Calculated properties

Ta4WC4 (space group I4/m) by OFR2 => density of states within about 0.2 eV of the Fermi energy 0.252 states/eV per atom